First-principles data

[DFT (r2SCAN)] BaAgAuIn (R3m): ΔHf = -0.49 eV/atom
[DFT (r2SCAN)] Y2CoPtAl4 (Amm2): Re(ε) at 633 nm = -0.41, imaginary relative permittivity (2nk) at 633 nm = 20
[DFT (r2SCAN)] Ni5Ge3 (Cmmm): free-carrier plasma frequency = 4.97 eV, root-mean-square Fermi velocity = 4.99 ×10⁵ m/s, ρλ = 10.3 ×10⁻¹⁶ Ω m², plasma frequency along the direction where it is lowest = 4.27 eV, largest principal value of ωp = 5.74 eV, product of bulk resistivity and mean free path (ρ0λ) along the optimal axis = 7.83 ×10⁻¹⁶ Ω m²
[DFT (r2SCAN)] CaLa2YFe (P4/mmm): electron population outside the atomic regions per formula unit = 0.12
[DFT (r2SCAN)] Ta3Mo2Mn (Cmmm): interband contribution to ε2 at 3 eV = 21, interband contribution to ε2 at 5 eV = 18
[DFT (r2SCAN)] Ta5GeSi2 (I4/mcm): Re(ε) at 633 nm = 0.91, imaginary relative permittivity (2nk) at 633 nm = 20
[DFT (r2SCAN)] LaNiPd2Ga4 (R-3m): interband contribution to ε2 at 0.5 eV = 71, interband contribution to ε2 at 0.75 eV = 47, interband contribution to ε2 at 1 eV = 25, interband contribution to ε2 at 1.25 eV = 17, interband contribution to ε2 at 1.5 eV = 15, interband contribution to ε2 at 2 eV = 15
[DFT (r2SCAN)] Rh2PdSn4 (C2/m): main component Vzz of the EFG tensor at Rh = 4.77 ×10²¹ V/m², η of the EFG at Rh = 0.51, main component Vzz of the EFG tensor at Pd = -7.13 ×10²¹ V/m², η of the EFG at Pd = 0.59, size of the Pd NMR quadrupolar coupling CQ = 114 MHz, highest nuclear quadrupole resonance frequency of palladium = 32.2 MHz
[DFT (r2SCAN)] NbFeRuZn (I-4m2): mean imaginary part of the interband dielectric function from 800 to 2500 nm = 50
[r2SCAN+U] Ni2MnF6 (P-31m): average Ni Bader charge = 1.49 e, average Mn Bader charge = 1.69 e, average F Bader charge = -0.78 e
[r2SCAN+rVV10] C14H12O8SZn (P2/c): main component Vzz of the EFG tensor at Zn = 8.17 ×10²¹ V/m², η of the EFG at Zn = 0.06, size of the Zn NMR quadrupolar coupling CQ = 24.1 MHz, highest nuclear quadrupole resonance frequency of zinc = 7.23 MHz, main component Vzz of the EFG tensor at S = 0.84 ×10²¹ V/m², η of the EFG at S = 0.92
[DFT (r2SCAN)] YPd15Bi4 (P4/mmm): (ρλ)_max (worst transport axis) = 42.9 ×10⁻¹⁶ Ω m²
[r2SCAN+U] VOF (C2): mean Bader atomic volume of vanadium = 8.2 Å^3, mean Bader atomic volume of oxygen = 12.9 Å^3, mean Bader atomic volume of fluorine = 11.9 Å^3
[DFT (r2SCAN)] LiAgSO4 (I-4): hole effective mass mh* in the (001) plane = 12 m0, hole effective mass along c = 5.3 m0
[r2SCAN+rVV10] BiNi2Te3 (C2/m): mean Bader atomic volume of bismuth = 27.0 Å^3, mean Bader atomic volume of nickel = 13.1 Å^3, mean Bader atomic volume of tellurium = 29.1 Å^3
[r2SCAN+rVV10 shifted to the HSE06 gap] Fr2U3S8 (C2/m): n(589 nm) for E ⊥ bc = 2.30, nb(589 nm) = 2.35, refractive index along the c axis at 589 nm = 2.77